Calculated properties

We ran r2SCAN molecular dynamics on one impact of a neutral 35 eV Ar atom on F/Si(100)-(2×1) (two F per dimer, one on each atom) (incident along the normal, on a line that passes 1.31 Å from Si 2.5 Å below the top and 0.63 Å from Si 3.9 Å below the top, slab at 0 K, depths below the host's highest atom, negative above it) (remark: one trajectory, not a mean) and found that its distance from the impinging particle to its closest neighbor after 31.4 fs of simulation time is 2.66 Å, its distance from the impinging particle to its closest neighbor after 36.7 fs of simulation time is 2.27 Å, its distance from the impinging particle to its closest neighbor after 59.6 fs of simulation time is 1.61 Å, its distance from the impinging particle to its closest neighbor after 69.5 fs of simulation time is 2.08 Å, its distance from the impinging particle to its closest neighbor after 237.8 fs of simulation time is 2.80 Å and its distance from the impinging particle to its closest neighbor after 360.8 fs of simulation time is 2.70 Å.

When one impact of a neutral 42 eV Ar atom on graphite (0001) substrate (incident along the normal, aimed at a point 0.1 Å from the highest C atom, on a line that passes 0.10 Å from C at the top and 1.36 Å from C at the top, slab at 0 K, depths below the host's highest atom, negative above it) is calculated with r2SCAN molecular dynamics (remark: one trajectory, not a mean), the distance from the impinging particle to its closest neighbor after 59 fs of simulation time is 1.87 Å, the distance from the impinging particle to its closest neighbor after 74.6 fs of simulation time is 2.39 Å, the distance from the impinging particle to its closest neighbor after 84.2 fs of simulation time is 3.06 Å and the distance from the impinging particle to its closest neighbor after 94.1 fs of simulation time is 3.65 Å.

We ran r2SCAN molecular dynamics on one impact of a neutral 15 eV He atom on clean W(100) surface (incident along the normal, on a line that passes 0.35 Å from W 1.5 Å below the top and 1.87 Å from W 3.1 Å below the top, slab at 0 K, depths below the host's highest atom, negative above it) (remark: one trajectory, not a mean) and found that its distance from the impinging particle to its closest neighbor after 17.8 fs of simulation time is 1.52 Å, its distance from the impinging particle to its closest neighbor after 24.7 fs of simulation time is 1.87 Å, its distance from the impinging particle to its closest neighbor after 27.4 fs of simulation time is 2.47 Å, its distance from the impinging particle to its closest neighbor after 30 fs of simulation time is 2.93 Å and its distance from the impinging particle to its closest neighbor after 35.1 fs of simulation time is 3.74 Å.

When one impact of a neutral 6.8 eV Xe atom on clean Pt(111) surface (angle to normal: 30°, impact parameters: 0.97 Å and 1.60 Å (two top-layer Pt atoms), slab temperature: 0 K, depth origin: topmost host atom, positive downward) is calculated with r2SCAN molecular dynamics (remark: one trajectory, not a mean), the distance from the impinging particle to its closest neighbor after 1.3 fs of simulation time is 4.45 Å, the distance from the impinging particle to its closest neighbor after 24 fs of simulation time is 3.77 Å, the distance from the impinging particle to its closest neighbor after 44.4 fs of simulation time is 3.14 Å, the distance from the impinging particle to its closest neighbor after 65.1 fs of simulation time is 2.54 Å, the distance from the impinging particle to its closest neighbor after 88.9 fs of simulation time is 2.09 Å and the distance from the impinging particle to its closest neighbor after 94 fs of simulation time is 2.10 Å.

We ran r2SCAN molecular dynamics on one impact of a neutral 5 eV F atom on bare monoclinic HfO2(-111) (incident along the normal, on a line that passes 0.80 Å from O 1.2 Å below the top and 1.59 Å from Hf 1.2 Å below the top, slab at 0 K, depths below the host's highest atom, negative above it) (remark: one trajectory, not a mean) and found that its distance from the impinging particle to its closest neighbor after 1.2 fs of simulation time is 3.37 Å, its distance from the impinging particle to its closest neighbor after 9.8 fs of simulation time is 2.93 Å, its distance from the impinging particle to its closest neighbor after 18.2 fs of simulation time is 2.51 Å, its distance from the impinging particle to its closest neighbor after 26.6 fs of simulation time is 1.98 Å, its distance from the impinging particle to its closest neighbor after 35.6 fs of simulation time is 1.59 Å and its distance from the impinging particle to its closest neighbor after 41.1 fs of simulation time is 1.67 Å.

We ran r2SCAN molecular dynamics on one impact of a neutral 25 eV Cl atom on rearranged form of amorphous SiO2 with F (incident along the normal, on a line that passes 0.56 Å from F 1.4 Å below the top and 0.92 Å from Si 2.3 Å below the top, slab at 0 K, depths below the host's highest atom, negative above it) (remark: one trajectory, not a mean; a learned potential made the glass) and found that its distance from the impinging particle to its closest neighbor after 39.7 fs of simulation time is 1.90 Å, its distance from the impinging particle to its closest neighbor after 60.7 fs of simulation time is 2.47 Å, its distance from the impinging particle to its closest neighbor after 102.2 fs of simulation time is 2.25 Å, its distance from the impinging particle to its closest neighbor after 140.7 fs of simulation time is 2.24 Å, its distance from the impinging particle to its closest neighbor after 176.7 fs of simulation time is 2.01 Å and its distance from the impinging particle to its closest neighbor after 218.7 fs of simulation time is 2.09 Å.

We ran r2SCAN molecular dynamics on one impact of a neutral 25 eV Xe atom on single-layer MoS₂ (target at 0 K, bombarded at normal incidence, line of incidence 1.44 and 1.89 Å from two S atoms in the top surface plane, depth zero at the highest host atom, negative on the vacuum side) (remark: one trajectory, not a mean) and found that its distance from the impinging particle to its closest neighbor after 1.3 fs of simulation time is 4.08 Å, its distance from the impinging particle to its closest neighbor after 11.6 fs of simulation time is 3.51 Å, its distance from the impinging particle to its closest neighbor after 22.3 fs of simulation time is 2.94 Å, its distance from the impinging particle to its closest neighbor after 33.4 fs of simulation time is 2.46 Å, its distance from the impinging particle to its closest neighbor after 45.7 fs of simulation time is 2.23 Å and its distance from the impinging particle to its closest neighbor after 48.5 fs of simulation time is 2.23 Å.